Calculated properties

compound; case; method; remark; share of the named motion in the band [%]
clean (0001) surface of ruthenium; "band of the in-plane vibration of H bonded to three Ru (mixed with the up-and-down vibration of H bonded to three Ru; the higher in wavenumber of 2 such; 3 modes per cell) at the reacting site after the step SiH3* → SiH2* + H* (earlier: SiH4 dissociates at its bond to H), cell covering 1.0 square nanometres"; r2SCAN+rVV10; "other bonds also changed, which the equation doesn't show; the product may have lower forms"; 76
α-cristobalite SiO₂(101) slab bearing 4.9 single silanols (≡Si-OH) per square nanometer of surface; "band of the bend of OH bonded to Si (mixed with the Si-O stretch of OH bonded to Si; motion of the slab's own bonds; 6 modes per cell) at the reacting site after the step O-SiMe3* + WF6 → O-WF5* + SiMe3F (earlier: SiMe3(NMe2) binds at O-H and loses NMe2 as HNMe2), cell covering 1.6 square nanometres"; r2SCAN+rVV10; the product may have lower forms; 60
Si(100)-(2×1), with one NH2 and one H on each dimer, and every NH2 on the same side of the row; "band of the wag of NH2 bonded to Hf and Si (mixed with the C-C stretch of CH3 bonded to C; N-C stretch of CH2 bonded to C and N; one mode per cell) at the reacting site after the step N-H* + Hf(NEtMe)4 → N-Hf(NEtMe)3* + HNEtMe, 1.2 nm² cell"; r2SCAN+rVV10; the product may have lower forms; 23
hydroxylated monoclinic HfO₂(-111) slab carrying 2.3 bridging and 2.3 terminal OH groups per square nanometer; "band of the Hf-O stretch of OH bonded to two Hf (mixed with the bend of OH bonded to two Hf; antisymmetric Hf-O stretch of O bonded to four Hf; the lower in wavenumber of 2 such; one mode per cell) at the reacting site before the step O-H* + O-Hf(OH)3* → (O)2Hf(OH)2* + H2O (earlier: HfCl4 binds at O-H and loses Cl as HCl, then H2O replaces the grafted group's Cl with OH, releasing HCl (three times)), cell covering 1.3 square nanometres"; r2SCAN+rVV10; less sure, as it couples to atoms that were held; 34
clean InP(110) slab; "band of the rock of CH3 bonded to Si (mixed with the antisymmetric Si-C stretch of CH3 bonded to Si; the 3rd highest in wavenumber of 4 such; 2 modes per cell) at the reacting site after the step SiMe3(NMe2) → SiMe3* + NMe2*, cell covering 1.5 square nanometres"; r2SCAN+rVV10; the product may have lower forms; 51
β-Si₃N₄(0001) with 6.0 NH₂/nm² and 6.0 NH/nm²; "band of the bend of NH bonded to two Si (mixed with the antisymmetric Si-N stretch of NH bonded to two Si; the higher in wavenumber of 2 such; 2 modes per cell) at the reacting site after the step Mo(CO)6 → Mo(CO)5* + CO, cell covering 1.5 square nanometres"; r2SCAN+rVV10; the product may have lower forms; 79
4H-SiC(0001), with one OH on each top Si atom; "band of the torsion of OH bonded to Si (mixed with the motion of the slab's own bonds; 3 modes per cell) at the reacting site before the step O-H* + HfCl4 → O-HfCl3* + HCl, 1.0 nm² cell"; r2SCAN+rVV10; "an idealized termination; less sure, as it couples to atoms that were held"; 70
clean (110) surface of molybdenum; "band of the symmetric stretch of H bonded to Mo and Si (mixed with the antisymmetric stretch of H bonded to Mo and Si; 2 modes per cell) at the reacting site after the step SiH4 → SiH3* + H*, cell covering 1.1 square nanometres"; r2SCAN+rVV10; the product may have lower forms; 67
amorphous InGaZnO4 with 6.9 OH per nm²; "band of the torsion of CH3 bonded to C (mixed with the skeletal bend at N bonded to two C and Si; one mode per cell) at the reacting site before the step O-SiH2(NEt2)* + H2O → O-SiH2(OH)* + HNEt2 (earlier: SiH2(NEt2)2 binds at O-H and loses NEt2 as HNEt2), 1.2 nm² cell"; r2SCAN+rVV10; one small patch, and a learned potential made the glass; 37
OH-terminated α-Al₂O₃(0001) with 15.3 bridging OH nm⁻²; band of the Al-O stretch of OH bonded to two Al (2 modes per cell) at the reacting site after the step O-H* + Si(nPr)Cl3 → O-Si(nPr)Cl2* + HCl, cell covering 1.4 square nanometres; r2SCAN+rVV10; "the product may have lower forms; less sure, as it couples to atoms that were held"; 42